Compound, System, Theory, Remark, Result
interstitial H near the interface of amorphous SiO2 on amorphous InGaZnO4, "5.7 Å into the amorphous SiO2 from interface 1, bonded to 1 O at charge +1, bonded to 1 Si at charge -1", HISS, one site in one model; one charge is only metastable; includes a wider rearrangement of the stack; its depth differs with its charge; the same calculation in HSE06 missed its lab check, transition level above valence band of amorphous InGaZnO4 (+1/-1) 4.01 eV
an O vacancy with added N near the interface of amorphous Al2O3 on amorphous InGaZnO4, 2.4 Å into the amorphous InGaZnO4 from interface 1, HISS, one site in one model; a nearby site is lower; a lower state of another sort isn't counted; includes a wider rearrangement of the stack; the same calculation in HSE06 missed its lab check, transition level above valence band of amorphous InGaZnO4 (+2/+1) 2.55 eV